Simulation summary

According to r2SCAN+rVV10 and r2SCAN, gamma-zirconium phosphate (Zr(H2PO4)(PO4)·2H2O) has a frequency of the strongest Raman-active phonon of 3384 cm-1, an area fraction of the most intense Raman line in per cent of 10, a Raman efficiency (strongest line) of 32 ×10⁻⁹ per cm per sr, a total Raman efficiency S_tot of 330 ×10⁻⁹ per cm per sr and a mean optical dielectric constant of 2.50.
According to r²SCAN, YMoN3 (space group C2/c) has a frequency of the strongest Raman-active phonon of 971 cm-1, an area fraction of the most intense Raman line in per cent of 36, a Raman efficiency (strongest line) of 3100 ×10⁻⁹ per cm per sr, a total Raman efficiency S_tot of 8700 ×10⁻⁹ per cm per sr and a mean optical dielectric constant of 7.18.
At the r2SCAN+rVV10 and r2SCAN level, Ag2GaSbSe4 (space group #82) shows a frequency of the strongest Raman-active phonon of 154 cm-1, an area fraction of the most intense Raman line in per cent of 37, a Raman efficiency (strongest line) of 5200 ×10⁻⁹ per cm per sr, a total Raman efficiency S_tot of 14000 ×10⁻⁹ per cm per sr and a mean optical dielectric constant of 9.31.
At the r2SCAN+rVV10 and r2SCAN level, Sr4SbPO (space group #107) shows a frequency of the strongest Raman-active phonon of 103 cm-1, an area fraction of the most intense Raman line in per cent of 52, a Raman efficiency (strongest line) of 230 ×10⁻⁹ per cm per sr, a total Raman efficiency S_tot of 450 ×10⁻⁹ per cm per sr and a mean optical dielectric constant of 6.71.
At the r²SCAN level, CaTi2SnO6 (space group Amm2) shows a frequency of the strongest Raman-active phonon of 301 cm-1, an area fraction of the most intense Raman line in per cent of 11, a Raman efficiency (strongest line) of 230 ×10⁻⁹ per cm per sr, a total Raman efficiency S_tot of 2000 ×10⁻⁹ per cm per sr and a mean optical dielectric constant of 5.07.
According to r²SCAN, Cu2CdSiSe2S2 (space group #42) has a frequency of the strongest Raman-active phonon of 266 cm-1, an area fraction of the most intense Raman line in per cent of 31, a Raman efficiency (strongest line) of 2900 ×10⁻⁹ per cm per sr, a total Raman efficiency S_tot of 9200 ×10⁻⁹ per cm per sr and a mean optical dielectric constant of 7.54.
According to r²SCAN, MgP4 (space group P21/c) has a frequency of the strongest Raman-active phonon of 396 cm-1, an area fraction of the most intense Raman line in per cent of 48, a Raman efficiency (strongest line) of 3400 ×10⁻⁹ per cm per sr, a total Raman efficiency S_tot of 7000 ×10⁻⁹ per cm per sr and a mean optical dielectric constant of 9.12.
At the r²SCAN level, Zn3ScAlO6 (space group #160) shows a frequency of the strongest Raman-active phonon of 385 cm-1, an area fraction of the most intense Raman line in per cent of 64, a Raman efficiency (strongest line) of 56 ×10⁻⁹ per cm per sr, a total Raman efficiency S_tot of 87 ×10⁻⁹ per cm per sr and a mean optical dielectric constant of 3.82.
At the r²SCAN level, YScO3 (space group P63cm) shows a frequency of the strongest Raman-active phonon of 496 cm-1, an area fraction of the most intense Raman line in per cent of 28, a Raman efficiency (strongest line) of 100 ×10⁻⁹ per cm per sr, a total Raman efficiency S_tot of 360 ×10⁻⁹ per cm per sr and a mean optical dielectric constant of 3.97.
At the r²SCAN level, α-P3N5 (space group C2/c) shows a frequency of the strongest Raman-active phonon of 189 cm-1, an area fraction of the most intense Raman line in per cent of 20, a Raman efficiency (strongest line) of 63 ×10⁻⁹ per cm per sr, a total Raman efficiency S_tot of 320 ×10⁻⁹ per cm per sr and a mean optical dielectric constant of 3.78.
At the r²SCAN level, Ba2Y(CO3)2F3 (space group #60) shows a frequency of the strongest Raman-active phonon of 1092 cm-1, an area fraction of the most intense Raman line in per cent of 15, a Raman efficiency (strongest line) of 23 ×10⁻⁹ per cm per sr, a total Raman efficiency S_tot of 150 ×10⁻⁹ per cm per sr and a mean optical dielectric constant of 2.73.
According to r²SCAN, BaCa(O2)2 (space group #2) has a frequency of the strongest Raman-active phonon of 930 cm-1, an area fraction of the most intense Raman line in per cent of 47, a Raman efficiency (strongest line) of 260 ×10⁻⁹ per cm per sr, a total Raman efficiency S_tot of 550 ×10⁻⁹ per cm per sr and a mean optical dielectric constant of 3.33.
At the r²SCAN level, ZrSnO4 (space group #65) shows a frequency of the strongest Raman-active phonon of 602 cm-1, an area fraction of the most intense Raman line in per cent of 41, a Raman efficiency (strongest line) of 120 ×10⁻⁹ per cm per sr, a total Raman efficiency S_tot of 300 ×10⁻⁹ per cm per sr and a mean optical dielectric constant of 4.32.
At the r2SCAN+rVV10 and r2SCAN level, NbOI3 (space group #5) shows a frequency of the strongest Raman-active phonon of 65 cm-1, an area fraction of the most intense Raman line in per cent of 23, a Raman efficiency (strongest line) of 8600 ×10⁻⁹ per cm per sr, a total Raman efficiency S_tot of 37000 ×10⁻⁹ per cm per sr and a mean optical dielectric constant of 6.50.
According to r²SCAN, SrAg5 (space group P6/mmm) has a frequency of the strongest Raman-active phonon of 86 cm-1.
According to r²SCAN, La2Al2GeS8 (space group #36) has a frequency of the strongest Raman-active phonon of 340 cm-1, an area fraction of the most intense Raman line in per cent of 25, a Raman efficiency (strongest line) of 800 ×10⁻⁹ per cm per sr, a total Raman efficiency S_tot of 3200 ×10⁻⁹ per cm per sr and a mean optical dielectric constant of 5.93.
According to r2SCAN+rVV10 and r2SCAN, orpiment (As2S3) has a frequency of the strongest Raman-active phonon of 359 cm-1, an area fraction of the most intense Raman line in per cent of 28, a Raman efficiency (strongest line) of 3000 ×10⁻⁹ per cm per sr, a total Raman efficiency S_tot of 11000 ×10⁻⁹ per cm per sr and a mean optical dielectric constant of 6.88. In the lab, it shows an electronic permittivity of 7.5.
At the r²SCAN level, AgMg2InS4 (space group I-42m) shows a frequency of the strongest Raman-active phonon of 316 cm-1, an area fraction of the most intense Raman line in per cent of 29, a Raman efficiency (strongest line) of 610 ×10⁻⁹ per cm per sr, a total Raman efficiency S_tot of 2100 ×10⁻⁹ per cm per sr and a mean optical dielectric constant of 4.82.
According to r2SCAN+rVV10 and r2SCAN, BaAu2GeSe2S2 (space group C2) has a frequency of the strongest Raman-active phonon of 235 cm-1, an area fraction of the most intense Raman line in per cent of 39, a Raman efficiency (strongest line) of 4500 ×10⁻⁹ per cm per sr, a total Raman efficiency S_tot of 12000 ×10⁻⁹ per cm per sr and a mean optical dielectric constant of 6.79.
At the r²SCAN level, CaPdSeO6 (space group P312) shows a frequency of the strongest Raman-active phonon of 603 cm-1, an area fraction of the most intense Raman line in per cent of 34, a Raman efficiency (strongest line) of 1100 ×10⁻⁹ per cm per sr, a total Raman efficiency S_tot of 3100 ×10⁻⁹ per cm per sr and a mean optical dielectric constant of 4.93.
According to r2SCAN+rVV10 and r2SCAN, P-phase Cu2MoS4 has a frequency of the strongest Raman-active phonon of 443 cm-1, an area fraction of the most intense Raman line in per cent of 48, a Raman efficiency (strongest line) of 3100 ×10⁻⁹ per cm per sr, a total Raman efficiency S_tot of 6600 ×10⁻⁹ per cm per sr and a mean optical dielectric constant of 6.38.
According to r2SCAN+rVV10 and r2SCAN, BiSiTe3 (space group #162) has a frequency of the strongest Raman-active phonon of 111 cm-1, an area fraction of the most intense Raman line in per cent of 53, a Raman efficiency (strongest line) of 40000 ×10⁻⁹ per cm per sr, a total Raman efficiency S_tot of 75000 ×10⁻⁹ per cm per sr and a mean optical dielectric constant of 13.25.
According to r2SCAN+rVV10 and r2SCAN, Ag3VSeS3 (space group #160) has a frequency of the strongest Raman-active phonon of 299 cm-1, an area fraction of the most intense Raman line in per cent of 27, a Raman efficiency (strongest line) of 1700 ×10⁻⁹ per cm per sr, a total Raman efficiency S_tot of 6300 ×10⁻⁹ per cm per sr and a mean optical dielectric constant of 5.69.
At the r²SCAN level, Ag2SiO3 (space group #19) shows a frequency of the strongest Raman-active phonon of 971 cm-1, an area fraction of the most intense Raman line in per cent of 25, a Raman efficiency (strongest line) of 180 ×10⁻⁹ per cm per sr, a total Raman efficiency S_tot of 720 ×10⁻⁹ per cm per sr and a mean optical dielectric constant of 4.34.